Computed values

Rh3B (Imm2) was studied in DFT-r2SCAN, where its interband ε2 at 0.5 eV equals 160, its interband ε2 at 0.75 eV equals 95, its interband ε2 at 1 eV equals 63, its interband ε2 at 1.25 eV equals 42, its interband ε2 at 1.5 eV equals 30 and its interband ε2 at 2 eV equals 26.

Within DFT-r2SCAN, Hf6PtSn2 (P-62m) is found to have an interband ε2 at 0.5 eV of 39, an interband ε2 at 0.75 eV of 28, an interband ε2 at 1 eV of 22, an interband ε2 at 1.25 eV of 20, an interband ε2 at 1.5 eV of 24 and an interband ε2 at 2 eV of 21.

Within DFT-r2SCAN, Ca4Zn3 (R-3m) is found to have an interband ε2 at 3 eV of 5.2 and an interband ε2 at 5 eV of 3.3.

LaNi2Cu (R-3m) was studied in DFT-r2SCAN, where its interband ε2 at 3 eV equals 16 and its interband ε2 at 5 eV equals 6.8.